Calculated properties

At the SevenNet-0 (machine-learned potential) level, LaYP₂O₈ [I4̄m2, tetragonal] shows a transverse speed of sound in a polycrystal of 3.082 km/s and an elastic Debye temperature of 436.1 K.
At the PBE level, the (010) surface of TiVO4 [Pc] (4.6 Å film) shows an ionization potential of 5.0 eV.
In experiments on SiO2 (amorphous), the electron affinity is 0.9 eV (300 K, approximate). At the PBE level, a (0001) slab of quartz (silicon dioxide) [P3₁21, trigonal] (7.3 Å thick film) shows an electron affinity of 4.9 eV.
At the PBEsol level, Sn₃PbF₈ [Pm3̄m, cubic] shows a formation energy of -2.2 eV/atom.
According to PBEsol+D3(BJ), a chalcopyrite silver aluminium telluride(110) slab (11.0 Å thick film) (remark: doubtful: it includes the strain energy of another functional's geometry) has a surface energy of 0.6 J/m2.
According to PBE0@PBE, a lanthanum yttrium oxide(010) slab [P2₁/m, monoclinic] (5.7 Å thick film) has a calculated smallest direct gap of 4.785 eV.
At the r2SCAN level, a Zr-on-Ti substitution (3-fold site) in 312 MAX phase Ti₃C₂Ge (doped with 5.56% zirconium) shows a lattice constant a of 3.109 Å, a lattice constant c of 17.89 Å, a mean distance from the doped site to its 3 nearest neighbours of 2.220 Å and a change in volume per atom of 1.438 %.
At the PBE level, Al₅PAs₃Sb [Imm2, orthorhombic] shows a shear modulus (Hill average) of 38.18 GPa, a Young's modulus (Hill average) of 95.92 GPa, a Poisson's ratio (Hill average) of 0.256, a Vickers hardness (empirical estimate) of 5.765 GPa and a longitudinal speed of sound in a polycrystal of 5.756 km/s.